{"compound": "B2 Si1 Ti3", "space_group": "P6₃/mmc, no. 194", "method": "PBEsol", "average DOS within approximately ±0.4 eV of the Fermi level [states/eV per atom]": 0.565}
{"compound": "LaCu2Ge2", "space_group": "I4/mmm", "method": "PBE", "average DOS within approximately ±0.4 eV of the Fermi level [states/eV per atom]": 0.285}
{"compound": "ordered Ta₀.₅Nb₀.₅STe", "space_group": "P6̄m2, no. 187", "system": "bromine substitutional on tellurium, 12.5% Br doping", "method": "r2SCAN+D3(BJ)-ATM", "average DOS within approximately ±0.4 eV of the Fermi level [states/eV per atom]": 0.597}
{"compound": "Ag1 Al4 Ni1 Pt2", "space_group": "Amm2, no. 38", "method": "PBEsol", "average DOS within approximately ±0.4 eV of the Fermi level [states/eV per atom]": 0.296}
{"compound": "orthorhombic PtSi", "space_group": "Pnma", "system": "under -2% of biaxial strain in the (001) plane", "method": "r²SCAN", "average DOS within approximately ±0.4 eV of the Fermi level [states/eV per atom]": 0.233}
{"compound": "N2 Nb1 Ti1", "space_group": "I4₁/amd, no. 141", "system": "tantalum substitutional on niobium, 10% Ta doping", "method": "r²SCAN", "remark": "doubtful: the cells may differ in a second way, such as a distortion that only some of them made, so their differences needn't come from the stated change", "average DOS within approximately ±0.4 eV of the Fermi level [states/eV per atom]": 0.406}
{"compound": "Pd1 Pt1 Si2", "space_group": "P2₁/m, no. 11", "system": "-3% biaxial strain in the (010) plane, indexed on the ordered cell", "method": "optB88-vdW", "average DOS within approximately ±0.4 eV of the Fermi level [states/eV per atom]": 0.230}
{"compound": "V₂AlC MAX phase", "method": "PW91", "average DOS within approximately ±0.4 eV of the Fermi level [states/eV per atom]": 0.553}
{"compound": "CoFe", "space_group": "P21/m", "system": "neutral Co-on-Fe antisite, 32-atom cell", "method": "PBEsol", "average DOS within approximately ±0.4 eV of the Fermi level [states/eV per atom]": 0.979, "spin polarization ratio near the Fermi energy [%]": -56.57, "net μ_spin per cell [μB]": 67.72, "maximum site-projected spin moment [μB]": 2.578}
{"compound": "ordered Hf₀.₅Ti₀.₅N", "space_group": "P4/mmm, no. 123", "system": "arsenic substitutional on nitrogen (next to 4 Hf and 2 Ti), 25% As doping", "method": "PBEsol", "average DOS within approximately ±0.4 eV of the Fermi level [states/eV per atom]": 0.546}
{"compound": "Bi1 C2 V1", "space_group": "P3m1, no. 156", "system": "zirconium substitutional on vanadium (5-fold site), 12.5% Zr doping", "method": "LDA", "average DOS within approximately ±0.4 eV of the Fermi level [states/eV per atom]": 0.451}
{"compound": "Au", "space_group": "Im3̄m, no. 229", "method": "PBEsol", "average DOS within approximately ±0.4 eV of the Fermi level [states/eV per atom]": 0.278}
{"compound": "ordered Al₀.₅Ga₀.₅As", "space_group": "P4/mmm, no. 123", "method": "RPBE", "average DOS within approximately ±0.4 eV of the Fermi level [states/eV per atom]": 0.469}
{"compound": "W3AlC2", "space_group": "P63/mmc", "system": "Ga substituting for Al, 25% Ga", "method": "r²SCAN", "average DOS within approximately ±0.4 eV of the Fermi level [states/eV per atom]": 0.591}
{"compound": "ordered Hf₀.₇₅Zr₀.₂₅N", "space_group": "Pm3̄m, no. 221", "method": "PBEsol", "average DOS within approximately ±0.4 eV of the Fermi level [states/eV per atom]": 0.313}
{"compound": "Ag2Ti2SiGe", "space_group": "Pmn21", "method": "r²SCAN", "average DOS within approximately ±0.4 eV of the Fermi level [states/eV per atom]": 0.689}
{"compound": "rhombohedral Sb", "method": "r2SCAN+SOC", "remark": "doubtful: the k-mesh, or the interpolation on it, may be too coarse", "average DOS within approximately ±0.4 eV of the Fermi level [states/eV per atom]": 0.160}
{"compound": "Cu3 Ge1", "space_group": "P6̄m2, no. 187", "system": "iron substitutional on copper (next to 12 Cu), 16.7% Fe doping", "method": "PW91", "average DOS within approximately ±0.4 eV of the Fermi level [states/eV per atom]": 0.494, "spin polarization ratio near the Fermi energy [%]": -31.77, "net μ_spin per cell [μB]": 2.771, "maximum site-projected spin moment [μB]": 2.702}
{"compound": "O6 Sr2 Ta1 V1", "space_group": "P4/mmm, no. 123", "method": "PBE", "average DOS within approximately ±0.4 eV of the Fermi level [states/eV per atom]": 0.223, "spin polarization ratio near the Fermi energy [%]": 71.95, "maximum site-projected spin moment [μB]": 1.685}
{"compound": "ordered W₀.₂₅Mo₀.₇₅N", "space_group": "P3m1, no. 156", "method": "r²SCAN", "average DOS within approximately ±0.4 eV of the Fermi level [states/eV per atom]": 0.371}
{"compound": "GaB6As", "space_group": "C2", "system": "neutral B vacancy (site 12 of 12), 32-atom cell", "method": "PBE+D3(BJ)", "average DOS within approximately ±0.4 eV of the Fermi level [states/eV per atom]": 0.104}
{"compound": "NiSi2", "space_group": "Fm-3m", "system": "neutral Ni vacancy, 24-atom cell", "method": "r²SCAN", "average DOS within approximately ±0.4 eV of the Fermi level [states/eV per atom]": 0.251}
{"compound": "TaNb4CN4", "space_group": "P3m1", "system": "neutral N vacancy (site 4 of 4), 40-atom cell", "method": "PBE", "average DOS within approximately ±0.4 eV of the Fermi level [states/eV per atom]": 0.287}
{"compound": "Nb1 S4 W1", "space_group": "P6̄m2, no. 187", "system": "neutral antisite niobium on the tungsten sublattice, 24 atoms per supercell", "method": "PBE+D3(BJ)", "remark": "doubtful", "average DOS within approximately ±0.4 eV of the Fermi level [states/eV per atom]": 0.476}